DFT results

CsPbBiF6 (space group #149) | PET-MAD-S 1.6 (machine-learned potential) | average volume per atom 24.7 Å³ per atom
RaAu2Br6 (space group #71) | PBEsol | crystal density 6.568 g/cc | ⟨d_NN⟩ 2.611 Å | a-axis lattice constant 5.484 Å | unit cell dimension b 6.143 Å | unit-cell edge length c 16.50 Å | mean radius of the first coordination shell around the bromine site 2.603 Å
AcTlSe2 (space group #166) | HSE06 | calculated lowest direct bandgap 2.454 eV
Rh2InSn3 (space group #42) | BEEF-vdW | density of states N(E) averaged over approximately E_F ± 0.2 eV 0.491 states/eV per atom